Simulation summary

DFT-r2SCAN run on AuCu4InSn2 [Pmm2, no. 25] (remark: doubtful: the cell and its end members may not have kept one structure) finished: mixing enthalpy with respect to Pmm2 AuCu4Sn3 and Pmm2 AuCu4In3 = 5.470 meV atom⁻¹
MS-B86bl run on AuCu4In2Sn [Pmm2, no. 25] (remark: doubtful: it includes the strain energy of another functional's geometry) finished: mixing enthalpy with respect to Pmm2 AuCu4Sn3 and Pmm2 AuCu4In3 = -6.559 meV atom⁻¹